Calculated properties

compound; symmetry; case; method; distance of the phosphorus atom from its nominal lattice position [Å]
alpha-Al2O3; R-3c; phosphorus incorporated on the oxygen sublattice, relaxed off-site P, interstitial–vacancy-like configuration, defect charge +5; r²SCAN; 1.28